Calculated properties

When C17H18N2OS (space group P-1) is calculated with HSE06, the theoretical direct gap E_g^dir is 3.84 eV and the theoretical band gap with SOC is 3.83 eV.
We ran r²SCAN on Sc₅Pt₆In (space group Immm) and found that its imaginary dielectric function ε_2 (interband only) at 3 eV is 5.3 and its imaginary dielectric function ε_2 (interband only) at 5 eV is 15.
When Sc₃PdGa₃Si₂ (space group P6̄2m) is calculated with r²SCAN, the main component V_zz of the EFG tensor at Sc is -0.98 ×10²¹ V/m², the EFG asymmetry parameter η at the Sc site is 0.02, the modulus of the scandium nuclear quadrupole coupling e²Qq/h is 5.24 MHz, the highest nuclear quadrupole resonance frequency of scandium is 1.12 MHz, the main component V_zz of the EFG tensor at Pd is 0.76 ×10²¹ V/m² and the EFG asymmetry parameter η at the Pd site is 0.00.
When C4H7NO2S (space group P212121) is calculated with r2SCAN+rVV10, the main component V_zz of the EFG tensor at N is 3.56 ×10²¹ V/m², the EFG asymmetry parameter η at the N site is 0.98, the modulus of the nitrogen nuclear quadrupole coupling e²Qq/h is 1.76 MHz, the highest nuclear quadrupole resonance frequency of nitrogen is 1.75 MHz, the main component V_zz of the EFG tensor at S is -26.9 ×10²¹ V/m² and the EFG asymmetry parameter η at the S site is 0.59.